Simulation summary

Mn₂CrO₆ (space group Cmce, #64) | PBE+D3(BJ) | cell parameter a 8.655 Å | b 4.982 Å | unit-cell parameter c 9.160 Å | D_calc 4.336 g/cm3 | mean nearest-neighbour distance 1.913 Å | average interlayer spacing 4.580 Å
TiZrHfN₃ (space group C2, #5) | r2SCAN | cell parameter a 5.466 Å | b 9.476 Å | unit-cell parameter c 3.159 Å
TiHf₂CN₂ (space group P3m1, #156), point defect P_C, 1/4 substitution | r2SCAN | cell parameter a 3.224 Å | unit-cell parameter c 7.759 Å | average of the 6 shortest interatomic distances from the doping site 2.398 Å | relative variation of the volume per atom 3.955 %
MgZn5O6 (space group P3m1), N substituting for O (site 5 of 6), 5.56% N | PBEsol | cell parameter a 3.238 Å | unit-cell parameter c 15.65 Å | average of the 4 shortest interatomic distances from the doping site 1.928 Å | relative variation of the volume per atom -0.114 %
WSTe (space group P3̄m1, #164), point defect As_Te, -2.25% biaxial strain in the (0001) plane (indexed on the ordered cell), 1 in 8 | PBE+D3(BJ) | cell parameter a 3.246 Å | unit-cell parameter c 12.87 Å | average of the 3 shortest interatomic distances from the doping site 2.569 Å | relative variation of the volume per atom -1.506 %
ordered Cd₀.₅Zn₀.₅S₀.₇₅Se₀.₂₅ (space group Pm, #6), point defect In_Cd (next to 2 S and 2 Se), x_In = 12.5% | PBE | cell parameter a 6.771 Å | b 4.063 Å | unit-cell parameter c 7.038 Å | average of the 4 shortest interatomic distances from the doping site 2.569 Å | relative variation of the volume per atom 1.260 %
MoNbN₂ (space group Pmm2, #25), point defect C_N (next to 2 Mo and 4 Nb), x_C = 25% | PBEsol | cell parameter a 2.819 Å | b 2.914 Å | unit-cell parameter c 5.032 Å | average of the 6 shortest interatomic distances from the doping site 2.193 Å | relative variation of the volume per atom 0.922 %
TiGeSi (space group P2, #3) | PBE | cell parameter a 4.931 Å | b 8.465 Å | unit-cell parameter c 5.002 Å | β (conventional cell) 119.5 deg
ordered CuGa₀.₅Al₀.₅O₂ (space group P3̄m1, #164) | PBE | cell parameter a 2.948 Å | unit-cell parameter c 11.48 Å | D_calc 5.529 g/cm3 | mean nearest-neighbour distance 1.898 Å | shortest interatomic distance d_min 1.871 Å
ordered HfS₁.₅Se₀.₅, ultrathin sheet | r2SCAN | cell parameter a 3.674 Å | b 12.70 Å | mean nearest-neighbour distance 2.554 Å | vertical height h between the lowest and highest atoms 3.305 Å | mean separation ⟨d⟩ between hafnium and its 6 closest neighbors 2.573 Å
4H-zinc sulfide, point defect P_S (site 2 of 2), 1/16 substitution | PBEsol | cell parameter a 3.777 Å | unit-cell parameter c 12.48 Å | average of the 4 shortest interatomic distances from the doping site 2.304 Å | relative variation of the volume per atom -0.006 %
Ti2CN (space group R-3m), O substituting for N, 1 in 7 | r2SCAN | cell parameter a 3.023 Å | unit-cell parameter c 14.89 Å | average of the 6 shortest interatomic distances from the doping site 2.205 Å | relative variation of the volume per atom 0.253 %
manganese sulfide (MnS) (space group I4̄m2, #119), +2% biaxial strain in the (001) plane | PBE | cell parameter a 3.996 Å | unit-cell parameter c 5.220 Å
alumina (Al₂O₃) (space group R3m, #160), point defect Ge_Al (5-fold site), 1/14 substitution | PBE | cell parameter a 3.064 Å | unit-cell parameter c 17.61 Å | average of the 5 shortest interatomic distances from the doping site 1.952 Å | relative variation of the volume per atom 2.571 %
ordered In₀.₅Ga₀.₅P (space group P3m1, #156) | PBEsol | cell parameter a 3.987 Å | unit-cell parameter c 6.587 Å
Ga₄Ti₂Zr (space group I4/mmm, #139), point defect Nb_Zr, 1/4 substitution | PBEsol | cell parameter a 6.466 Å | unit-cell parameter c 5.368 Å | average of the 4 shortest interatomic distances from the doping site 2.732 Å | relative variation of the volume per atom -1.038 %
SnCdNa₂Se₄ (space group C2/m, #12) | PBEsol | cell parameter a 14.05 Å | b 3.976 Å | unit-cell parameter c 6.923 Å | D_calc 5.168 g/cm3 | mean nearest-neighbour distance 2.779 Å | β (conventional cell) 99.94 deg
ordered In₀.₅Ga₀.₅Sb₀.₅As₀.₅ (space group P3m1, #156) | PBE | cell parameter a 4.365 Å | unit-cell parameter c 7.197 Å | D_calc 5.330 g/cm3 | mean nearest-neighbour distance 2.596 Å | shortest interatomic distance d_min 2.512 Å
CoFeLa₂Si₂ (space group P4̄m2, #115), point defect Ge_Si, 1/8 substitution | PBE | cell parameter a 4.046 Å | unit-cell parameter c 7.377 Å | average of the 4 shortest interatomic distances from the doping site 2.412 Å | relative variation of the volume per atom 0.413 %
NiPdGeSi (space group Pmm2, #25), point defect Sn_Ge, x_Sn = 12.5% | PBEsol | cell parameter a 3.303 Å | b 3.304 Å | unit-cell parameter c 4.998 Å | average of the 10 shortest interatomic distances from the doping site 2.689 Å | relative variation of the volume per atom 1.640 %
PtIrTi₂Si₄ (space group Pm, #6) | PBEsol | cell parameter a 4.648 Å | b 3.810 Å | unit-cell parameter c 6.408 Å
Bi2Sb2STe5 (space group Pm), Br substituting for S, 1 in 4 | r2SCAN+D3(BJ) | cell parameter a 7.411 Å | b 4.355 Å | unit-cell parameter c 10.54 Å | average of the 3 shortest interatomic distances from the doping site 3.124 Å | relative variation of the volume per atom 0.979 %
barium aluminum niobate (Ba₂AlNbO₆) (space group P4/mmm, #123) | PBE | cell parameter a 4.036 Å | unit-cell parameter c 8.066 Å | D_calc 6.201 g/cm3 | mean nearest-neighbour distance 2.147 Å | mean separation ⟨d⟩ between niobium and its 6 closest neighbors 2.006 Å
orthorhombic mercuric oxide, point defect N_O, 1/16 substitution | PBE+D3(BJ) | cell parameter a 6.723 Å | b 5.548 Å | unit-cell parameter c 3.637 Å | average of the 2 shortest interatomic distances from the doping site 2.070 Å | relative variation of the volume per atom 0.143 %